Experimentally, Ta2H (phase not stated) has a formation enthalpy of -32.6 kJ/mol (single crystal, 298 K). At the SG4 level, Ta2H (space group I41/amd) shows a formation enthalpy of -0.13 eV/atom. At the r2SCAN+D3(BJ)-ATM level, rhombohedral MgCa$_2$Si$_3$ (space group R$\bar{3}$m) shows a formation enthalpy of -0.33 eV/atom. According to r2SCAN+D3(BJ), cubic AuSr$_2$P (space group Fm$\bar{3}$m) (remark: doubtful: it includes the strain energy of another functional's geometry) has a formation enthalpy of -1.06 eV/atom. At the MS-B86bl level, rhombohedral CrPbF$_6$ (space group R$\bar{3}$) (remark: doubtful: it includes the strain energy of another functional's geometry) shows a formation enthalpy of -2.26 eV/atom. At the MACE-MPA-0 (machine-learned potential) level, In2B5Sb7 (space group R3m) shows a formation enthalpy of 0.33 eV/atom. According to PBEsol+D3(BJ), orthorhombic Ba$_4$P$_2$S (space group Cmce) (remark: doubtful: it includes the strain energy of another functional's geometry) has a formation enthalpy of -1.19 eV/atom. According to PBEsol, orthorhombic Ga$_2$Zr (space group Cmcm) has a formation enthalpy of -0.50 eV/atom. At the r2SCAN level, tetragonal Ga$_2$AgY$_3$ (space group P4/mmm) shows a formation enthalpy of -0.56 eV/atom. According to PBEsol, monoclinic Al$_2$Ag$_2$S$_3$Se (space group C2) has a formation enthalpy of -0.72 eV/atom. At the r2SCAN level, BaSr2S3 (space group P-3m1) shows a formation enthalpy of -2.44 eV/atom. According to r2SCAN, ScZnCoGa (space group F-43m) has a formation enthalpy of -0.24 eV/atom. According to r2SCAN, rhombohedral calcium stannate (CaSnO$_3$) (space group R3c) has a formation enthalpy of -2.47 eV/atom. At the MACE-MPA-0 (machine-learned potential) level, monoclinic AlLiMg$_2$Se$_4$ (space group Cm) shows a formation enthalpy of -1.14 eV/atom. According to PET-MAD-S 1.6 (machine-learned potential), TiV2Si6 (space group C222) has a formation enthalpy of -0.47 eV/atom. At the LDA level, cubic NbTiBa$_2$O$_6$ (space group Fm$\bar{3}$m) (remark: doubtful: it includes the strain energy of another functional's geometry) shows a formation enthalpy of -3.39 eV/atom. According to PBEsol, Sn2TaSe4Te2 (space group C2/m) has a formation enthalpy of -0.36 eV/atom.